DFT results

Formula & Symmetry & Theory & Result \\
\hline
C$_3$H$_7$O$_5$P & P2$_1$/c & r2SCAN + SOC & SOC-induced valence-band spin splitting 0.00 meV; spin-splitting coefficient α$_{VB}$ 0.00 eV Å; CB spin splitting 0.00 meV; k-linear conduction-band spin-splitting coefficient 0.00 eV Å \\
Cu$_2$PbCs$_2$Cl$_6$ & C2/m & r2SCAN + SOC & SOC-induced valence-band spin splitting 0.00 meV; spin-splitting coefficient α$_{VB}$ 0.00 eV Å; CB spin splitting 0.00 meV; k-linear conduction-band spin-splitting coefficient 0.00 eV Å \\
C12H12BF2N3O & P-1 & r2SCAN + SOC & SOC-induced valence-band spin splitting 0.00 meV; spin-splitting coefficient α$_{VB}$ 0.00 eV Å; CB spin splitting 0.00 meV; k-linear conduction-band spin-splitting coefficient 0.00 eV Å \\
C$_8$H$_{21}$NO$_4$S & P-1 & r2SCAN + SOC & SOC-induced valence-band spin splitting 0.00 meV; spin-splitting coefficient α$_{VB}$ 0.00 eV Å; CB spin splitting 0.00 meV; k-linear conduction-band spin-splitting coefficient 0.00 eV Å \\
LiLa2CuO2Te2 & P-4m2 & r2SCAN + SOC & SOC-induced valence-band spin splitting 0.00 meV; CB spin splitting 61 meV \\
Sr$_2$IBr$_3$ & R-3m & r2SCAN + SOC & SOC-induced valence-band spin splitting 0.00 meV; spin-splitting coefficient α$_{VB}$ 0.00 eV Å; CB spin splitting 0.00 meV; k-linear conduction-band spin-splitting coefficient 0.00 eV Å \\
C22H26Cl2N6Pd & P-1 & r2SCAN + SOC & SOC-induced valence-band spin splitting 0.00 meV; spin-splitting coefficient α$_{VB}$ 0.00 eV Å; CB spin splitting 0.00 meV; k-linear conduction-band spin-splitting coefficient 0.00 eV Å \\
WHfCaO$_6$ & P-31c & r2SCAN + SOC & SOC-induced valence-band spin splitting 0.00 meV; spin-splitting coefficient α$_{VB}$ 0.00 eV Å; CB spin splitting 0.00 meV; k-linear conduction-band spin-splitting coefficient 0.00 eV Å \\
CuCs$_2$P & Cmcm & r2SCAN + SOC & SOC-induced valence-band spin splitting 0.00 meV; spin-splitting coefficient α$_{VB}$ 0.00 eV Å; CB spin splitting 0.00 meV; k-linear conduction-band spin-splitting coefficient 0.00 eV Å \\
PaCaAsO$_2$ & I4mm & r2SCAN + SOC & SOC-induced valence-band spin splitting 100 meV; spin-splitting coefficient α$_{VB}$ 1.3 eV Å; CB spin splitting 190 meV; k-linear conduction-band spin-splitting coefficient 1.7 eV Å \\
C$_{17}$H$_{19}$ClN$_2$O$_3$ & C2 & r2SCAN + SOC & SOC-induced valence-band spin splitting 0.00 meV; CB spin splitting 0.00 meV \\
CdAc$_2$N$_2$Br$_2$ & C2/m & r2SCAN + SOC & SOC-induced valence-band spin splitting 0.00 meV; spin-splitting coefficient α$_{VB}$ 0.00 eV Å; CB spin splitting 0.00 meV; k-linear conduction-band spin-splitting coefficient 0.00 eV Å \\
Al$_2$Na$_2$Se$_3$ & C2/m & r2SCAN + SOC & SOC-induced valence-band spin splitting 0.00 meV; spin-splitting coefficient α$_{VB}$ 0.00 eV Å; CB spin splitting 0.00 meV; k-linear conduction-band spin-splitting coefficient 0.00 eV Å \\
HgC$_3$NH$_4$Br$_2$ & P-1 & r2SCAN + SOC & SOC-induced valence-band spin splitting 0.00 meV; spin-splitting coefficient α$_{VB}$ 0.00 eV Å; CB spin splitting 0.00 meV; k-linear conduction-band spin-splitting coefficient 0.00 eV Å \\
Mo$_4$ThCs$_4$O$_{16}$ & P2/c & r2SCAN + SOC & SOC-induced valence-band spin splitting 0.00 meV; spin-splitting coefficient α$_{VB}$ 0.00 eV Å; CB spin splitting 0.00 meV; k-linear conduction-band spin-splitting coefficient 0.00 eV Å \\
C$_{14}$H$_{15}$NO$_5$ & P1 & r2SCAN + SOC & SOC-induced valence-band spin splitting 0.00 meV; CB spin splitting 0.00 meV \\
C$_6$H$_8$CdCl$_2$N$_2$ & P2$_1$/m & r2SCAN + SOC & SOC-induced valence-band spin splitting 0.00 meV; spin-splitting coefficient α$_{VB}$ 0.00 eV Å; CB spin splitting 0.00 meV; k-linear conduction-band spin-splitting coefficient 0.00 eV Å \\
HfCu2TeSeS & #12 & r2SCAN + SOC & SOC-induced valence-band spin splitting 0.00 meV; spin-splitting coefficient α$_{VB}$ 0.00 eV Å; CB spin splitting 0.00 meV; k-linear conduction-band spin-splitting coefficient 0.00 eV Å \\
Ag2Mg(SeO3)2 & C2/m & r2SCAN + SOC & SOC-induced valence-band spin splitting 0.00 meV; spin-splitting coefficient α$_{VB}$ 0.00 eV Å; CB spin splitting 0.00 meV; k-linear conduction-band spin-splitting coefficient 0.00 eV Å \\
YAg$_2$KCl$_6$ & R3 & r2SCAN + SOC & SOC-induced valence-band spin splitting 3 meV; spin-splitting coefficient α$_{VB}$ 0.11 eV Å; CB spin splitting 0.00 meV \\
Sr4Sb2O & P21/m & r2SCAN + SOC & SOC-induced valence-band spin splitting 0.00 meV; spin-splitting coefficient α$_{VB}$ 0.00 eV Å; CB spin splitting 0.00 meV; k-linear conduction-band spin-splitting coefficient 0.00 eV Å \\
Zn$_3$Tl$_4$F$_{10}$ & I4/mmm & r2SCAN + SOC & SOC-induced valence-band spin splitting 0.00 meV; spin-splitting coefficient α$_{VB}$ 0.00 eV Å; CB spin splitting 0.00 meV; k-linear conduction-band spin-splitting coefficient 0.00 eV Å \\
NiFeZr$_2$Sb$_2$ & I-42d & r2SCAN + SOC & SOC-induced valence-band spin splitting 0.00 meV; spin-splitting coefficient α$_{VB}$ 0.05 eV Å; CB spin splitting 0.00 meV \\
BaSn2Cl6 & C2/m & r2SCAN + SOC & SOC-induced valence-band spin splitting 0.00 meV; spin-splitting coefficient α$_{VB}$ 0.00 eV Å; CB spin splitting 0.00 meV; k-linear conduction-band spin-splitting coefficient 0.00 eV Å \\